First-principles data

Calculations on a sheet of In3GaSe4 with PBEsol (remark: doubtful) yield an electron affinity of 4.27 eV.
Calculations on a neutral Nb-on-Y antisite (site 2 of 2) in Y2TaNbO8 in P2 (24-atom cell) with PBE yield a net spin moment of the cell of 2.001 μB.
Experiment gives undoped AlAs (F-43m) a band gap of 2.17 eV (298 K). With SCAN, we obtain for C substituting for As in zinc-blende AlAs in F-43m (1 in 16) a computed widest gap near the Fermi level of 1.565 eV and a computed gap between filled and empty levels of 0.000 eV.
Calculations on substitutional Ti on the Zr site (Ti_Zr) in ZrCl₃ (zirconium trichloride) in P6₃/mcm (25% Ti doping) with LDA (remark: doubtful) yield a density of states within about 0.4 eV of the Fermi level of 0.321 states/eV per atom, a spin polarisation near the Fermi level of 36.83 %, a net spin moment of the cell of 0.664 μB and a largest spin moment on one atom of 0.543 μB.
With PET-OMat-S (machine-learned potential), we obtain for neutral N on the C site (N_C) in Hf₂CN in P-3m1 (36-atom cell, μi = μi(pure element)) a defect formation energy of -2.18 eV.
With RPBE, we obtain for a cubic germanium monotelluride(100) slab (film 18.0 angstroms in thickness) (remark: doubtful: the cells may differ in a second way, such as a distortion that only some of them made, so their differences needn't come from the stated change) an ionization potential of 4.15 eV.
With PET-MAD-S 1.6 (machine-learned potential), we obtain for Ti₂CN in P-3m1 a volume of 9.8 Å³ per atom.
With PBE, we obtain for In2Mn2O7 in Fd-3m a largest spin moment on one atom of 2.718 μB.
With HSE06, we obtain for the (100) surface of In2GaAs3 in Imm2 (8.4 Å film) an electron affinity of 3.63 eV.
Calculations on ordered In₀.₇₅Al₀.₁₂₅Ga₀.₁₂₅P₀.₂₅Sb₀.₇₅ in Imm2 with PBEsol0 (remark: doubtful: the run may have ended in a false, metastable or unconverged electronic or spin state) yield a computed band gap of 0.24 eV.
Calculations on a neutral Cd-on-Mg antisite in MgCdS2 in P3m1 (36-atom cell) with r2SCAN yield a mean outward shift of the defect site's first shell of neighbours of 0.086 Å and a largest shift of a host atom of 0.095 Å.
Calculations on a Co₃Fe(111) slab in Pm-3m (film 4.0 angstroms in thickness) with LDA (VWN) yield a net moment of 1.88 μB per atom.
Measurements on ZrN (Fm-3m) find a work function of 3.9 eV. With PBE, we obtain for the (10-10) surface plane of ZrN (zirconium mononitride) in P6₃/mmc (film 5.5 angstroms in thickness) a work function of 2.67 eV.
With PBE+D3(BJ), we obtain for RhAsI in P3m1 an elastic constant C13 of 37.23 GPa, an elastic constant C33 of 67.75 GPa, an elastic constant C44 of 12.67 GPa and a Poisson's ratio (Hill average) of 0.340.
Calculations on a CoNiCu(010) slab in Imm2 (film 5.4 angstroms in thickness) with PBE yield a net moment of 0.84 μB per atom.
With LDA, we obtain for an atomically thin sheet of ordered InTe₀.₅S₀.₅ (remark: doubtful: it includes the strain energy of another functional's geometry) an energy of formation of -0.39 eV per atom.
Calculations on ordered Si₀.₅Ge₀.₂₅Sn₀.₂₅ in P3m1 with rSCAN (remark: doubtful: the gap is so narrow that the bands may be crossed or inverted) yield a computed band gap of 0.05 eV.
With PBE0@PBE, we obtain for the (0001) surface of ilmenite-type MgGeO3 in R-3 (9.2 Å film) an electron affinity of 1.30 eV.
Calculations on ordered Si₀.₅Sn₀.₃₇₅Ge₀.₁₂₅ in P-43m with r2SCAN yield an energy of formation of 0.14 eV per atom.
With PBEsol, we obtain for substitutional N on the O site (N_O) (4-fold site) in LiMnVO₄ in Cmcm (6.25% N doping) (remark: not the ground state) a net spin moment of the cell of 19 μB and a largest spin moment on one atom of 3.735 μB.
With revPBE, we obtain for ordered LiTa₀.₅Nb₀.₅O₃ in C2 (remark: doubtful: it includes the strain energy of another functional's geometry) an energy of formation of -2.48 eV per atom.
With PBE, we obtain for ordered Sr₀.₅Ca₀.₅SnO₃ in Fm-3m a volume of 13.7 Å³ per atom.
Calculations on a neutral vacancy on the C sublattice (v_C) (site 2 of 6) in Ti₂Ta₂NbVC₆ in Amm2 (24-atom host supercell) with PBEsol (remark: doubtful: it relaxed to a cell whose proportions differ from the given one's by over 8%) yield a density of states within about 0.4 eV of the Fermi level of 0.360 states/eV per atom.
With LDA, we obtain for substitutional S on the B site (S_B) (9-fold site) in NbRuB in P-62m (11.1% S doping) a density of states within about 0.4 eV of the Fermi level of 0.488 states/eV per atom.